Computed values

Compound  Case  Functional  Remark  Result
CCHCHCHC(C)CHC on CO-precovered Ru(0001) (3.9 CO/nm²)  slab cell with a surface area of 1.02 nm²  optB88-vdW//rev-vdW-DF2  the same calculation in rev-vdW-DF2 missed its lab check on clean surfaces  formation energy (reference species: CH4(g), H2(g)) 7.55 eV; shift in adsorption energy vs. the clean surface (positive if weaker) 0.01 eV
near-interfacial V_O in an amorphous HfO2/InGaZn4O7 bilayer, both layers amorphous  0.9 Å deep in a-InGaZn4O7 from interface 2, bonded to 1 Hf, 1 In and 2 Zn, for EF at the valence band edge of a-InGaZn4O7 and O2 molecules as the reservoir  r2SCAN  one site in one model; not checked against measurements  formation energy for a defect charge of +1 2.92 eV; formation energy for a defect charge of 0 3.80 eV
N_O defect in amorphous InGaZnO4  O site coordinated by one Ga (1.85 Å), one Zn (2.05 Å) and two In (2.16, 2.55 Å) in the pristine host, Fermi level at CBM, relative to ½N2 and ½O2  DD-PBE0  a learned potential made the glass; not checked against measurements, and a related check on crystals missed; a single hole may be bound too weakly; one site in one model  energy of formation for charge state 0 4.65 eV
Al(CH3CH(CH2)CH3)(CH2CHCH2)/IrAl(110) (Al/Ir-terminated)  -  r2SCAN+rVV10//rev-vdW-DF2  the same calculation in rev-vdW-DF2 missed its lab check  formation energy, ΔE_form, using solid Al, CH4 gas and H2 gas as references 3.27 eV
Rh(CO) adsorbed on Rh(211)  -  r2SCAN+rVV10//rev-vdW-DF2  the same calculation in rev-vdW-DF2 missed its lab check; the slab's lower magnetic state isn't used  reaction energy to form it from solid rhodium and gaseous CH4, H2O and H2 1.13 eV
near-interfacial V_O in an amorphous Al2O3/InGaZnO4 bilayer, both layers amorphous  depth 3.8 Å in a-InGaZnO4 from interface 1, site with 3 Ga bonds, Fermi level at the a-InGaZnO4 valence-band maximum, referenced to O2 molecules  HISS  one site in one model; a nearby site is lower; a lower state of another sort isn't counted; not converged with the cell's size; a lower structure may be missing; not checked against measurements  formation energy for a defect charge of +2 -2.23 eV
interstitial F in amorphous Ga2O3  at a site where it rests at charge -1 as a fluoride ion, with F bonded to Ga at 1.96 Å, Ga at 2.24 Å, Fermi level at the conduction band minimum, against ½F2  DD-PBE0  a learned potential made the glass; not checked against measurements; one site in one model  energy of formation for charge state -1 -4.74 eV
H interstitial close to the Si(001)/Si4O5N2 interface  0.9 Å into the Si from interface 1, bonded to 1 N at charge +1, bonded to 1 Si at charge -1, Fermi level at the VBM of Si, against H2 molecules  HSE06  one site in one model; its depth differs with its charge; not checked against measurements  formation energy for a defect charge of +1 -0.25 eV
a vacancy of Ru in amorphous Ru46W28N26  mean over sites  RPBE on r2SCAN geometries  not checked against measurements; a learned potential made the glass; only 2 sites gave a value; sites were chosen for an easy hop of the host's atom  energy of formation with respect to bulk Ru 0.87 eV
(O2)_i in amorphous In–Ga–Zn–O (In:Ga:Zn = 5:1:6)  adjacent to a void, where the 0 charge state is a spin-triplet O2 molecule with one O coordinated to no cation and the other to In at 2.60 Å, Fermi energy at the conduction band edge, with respect to gaseous O2  HSE06 (relaxed in HSE06)  a learned potential made the glass; not checked against measurements, and a related check on crystals missed; without dispersion; one site in one model  energy of formation for charge state 0 1.28 eV; energy of formation for charge state -1 0.59 eV
interstitial H atom in the vicinity of the a-HfO2/a-In3GaZn2O8 interface  amorphous In3GaZn2O8 layer, 7.0 Å away from interface 2, bonded to 1 oxygen when the charge is +1 and to 2 indium when it is -1, Fermi level at the top of the valence band of amorphous In3GaZn2O8, with respect to H2 molecules  HISS  one site in one model; not checked against measurements  formation energy for a defect charge of +1 -3.43 eV
near-interfacial V_O in an amorphous SiO2/InGaZnO4 bilayer, both layers amorphous  depth 1.2 Å in a-InGaZnO4 from interface 2, site with 3 In bonds, Fermi level at the a-InGaZnO4 valence-band maximum, referenced to O2 molecules  r2SCAN  one site in one model; not converged with the cell's size; an unsure charge correction; not checked against measurements  formation energy for a defect charge of -2 7.78 eV